In experiments on CoPd (phase not stated), the ordered moment is 1.97 μB (for Co, neutron diffraction). tetragonal CoPd intermetallic [No. 123] was studied in PBE, where its density of states N(E) averaged over approximately E$_F$ ± 0.2 eV equals 1.129 states/eV per atom, its Fermi-surface average of v$_F$ equals 3.361 10⁵ m/s, its degree of spin polarisation around E$_F$ equals -74.03 % and its largest on-site spin moment equals 1.970 Bohr magnetons.

trigonal tungsten molybdenum chromium nitride W$_2$MoCrN$_4$ [No. 156] (biaxial ε$_∥$ = +2%, (10$\bar{1}$0) plane) was studied in LDA (remark: doubtful), where its density of states N(E) averaged over approximately E$_F$ ± 0.2 eV equals 0.501 states/eV per atom.

Within PBE, tetragonal barium calcium lead selenide BaCa$_2$PbSe [No. 123] is found to have a density of states N(E) averaged over approximately E$_F$ ± 0.2 eV of 0.226 states/eV per atom.

Within WC, cubic ordered Cs$_{0.5}$K$_{0.5}$ [No. 221] is found to have a density of states N(E) averaged over approximately E$_F$ ± 0.2 eV of 0.993 states/eV per atom and a Fermi-surface average of v$_F$ of 4.355 10⁵ m/s.

Within LDA, rock-salt LaP [Fm-3m] (remark: doubtful) is found to have a density of states N(E) averaged over approximately E$_F$ ± 0.2 eV of 0.103 states/eV per atom.

TaPbGe2 [P-4m2] was studied in PBEsol, where its density of states N(E) averaged over approximately E$_F$ ± 0.2 eV equals 0.616 states/eV per atom and its Fermi-surface average of v$_F$ equals 4.737 10⁵ m/s.

Within SCAN, trigonal Co$_2$Pt$_2$SiGe [No. 156] is found to have a density of states N(E) averaged over approximately E$_F$ ± 0.2 eV of 0.425 states/eV per atom, a degree of spin polarisation around E$_F$ of -23.39 % and a largest on-site spin moment of 1.576 Bohr magnetons.

Within LDA, hexagonal CaAl$_2$ intermetallic [No. 191] (initialized in the P$\bar{3}$m1 phase) is found to have a density of states N(E) averaged over approximately E$_F$ ± 0.2 eV of 0.442 states/eV per atom.